DFT results

crystal	symmetry	system	functional	result
Ba3Mn2S6	I4/mmm	spins alternating (110) planes	GGA-PBEsol	crystal density 4.537 g/cm³; average distance from each atom to its closest neighbor 2.531 Å
TiCu2Al	P4/mmm	P4/mmm order with 33% unlike pairs	r²SCAN	crystal density 6.183 g/cm³; average distance from each atom to its closest neighbor 2.569 Å
WPd2Ni2	C2/m	-	r²SCAN	crystal density 12.91 g/cm³; average distance from each atom to its closest neighbor 2.580 Å; lattice constant a 8.289 Å; lattice constant b 3.657 Å; c 5.983 Å; angle β between the conventional lattice vectors a and c 133.2 deg
SrLaFe2O5	P4/mmm	-	r²SCAN	crystal density 5.921 g/cm³; average distance from each atom to its closest neighbor 2.124 Å; lattice constant a 3.944 Å; c 7.542 Å; average of the 8 shortest interatomic distances from the La site 2.530 Å
Pt2PdSe6	P-31m	P-31m order with 33% unlike pairs	r2SCAN+D3(BJ)	crystal density 8.748 g/cm³; average distance from each atom to its closest neighbor 2.513 Å; lattice constant a 6.479 Å; c 10.13 Å
WCo	Pmma	-	r²SCAN	crystal density 15.73 g/cm³; average distance from each atom to its closest neighbor 2.574 Å; lattice constant a 4.268 Å; lattice constant b 2.639 Å; c 4.551 Å; average of the 12 shortest interatomic distances from the W site 2.635 Å
Ba2AgAuIn	Pmmn	-	r²SCAN	crystal density 7.404 g/cm³; average distance from each atom to its closest neighbor 3.143 Å; lattice constant a 4.833 Å; lattice constant b 9.860 Å; c 6.536 Å
La6BiSe8	Fm-3m	-	GGA-PBEsol	crystal density 6.406 g/cm³; average distance from each atom to its closest neighbor 2.980 Å; lattice constant a 12.02 Å; average of the 6 shortest interatomic distances from the Bi site 2.951 Å
BaPtO3	P63/mmc	-	HSE	crystal density 8.269 g/cm³; average distance from each atom to its closest neighbor 2.182 Å; lattice constant a 5.681 Å; c 5.466 Å; average of the 6 shortest interatomic distances from the Pt site 2.017 Å
Ag2CdSnSe2Te2	C2	-	r²SCAN	crystal density 5.772 g/cm³; average distance from each atom to its closest neighbor 2.667 Å
Co6IrGe4	P3m1	-	GGA-PBEsol	crystal density 10.07 g/cm³; average distance from each atom to its closest neighbor 2.347 Å; lattice constant a 3.967 Å; c 10.12 Å; average of the 11 shortest interatomic distances from the Ir site 2.594 Å
KBe2BO3Cl2	R32	-	r²SCAN	crystal density 2.102 g/cm³; average distance from each atom to its closest neighbor 1.780 Å; lattice constant a 4.449 Å; c 25.84 Å; average distance from the Cl site to its first coordination shell 2.100 Å
AgH2PO4	Fdd2	-	HSE	crystal density 3.896 g/cm³; average distance from each atom to its closest neighbor 1.401 Å; lattice constant a 10.28 Å; lattice constant b 10.39 Å; c 6.534 Å; average of the 8 shortest interatomic distances from the Ag site 2.705 Å
PbHg2Se2Te	Immm	-	r²SCAN	crystal density 8.971 g/cm³; average distance from each atom to its closest neighbor 2.858 Å; lattice constant a 4.149 Å; lattice constant b 6.427 Å; c 12.41 Å; average of the 6 shortest interatomic distances from the Hg site 2.999 Å
Ba2ScBiPb2O9	Cmmm	-	HSE	crystal density 8.135 g/cm³; average distance from each atom to its closest neighbor 2.210 Å; lattice constant a 5.905 Å; lattice constant b 17.81 Å; c 4.220 Å; average of the 6 shortest interatomic distances from the Pb site 2.123 Å
Au2CdGeS4	I-42m	-	GGA-PBEsol	crystal density 6.593 g/cm³; average distance from each atom to its closest neighbor 2.356 Å; lattice constant a 5.634 Å; average of the 4 shortest interatomic distances from the Au site 2.472 Å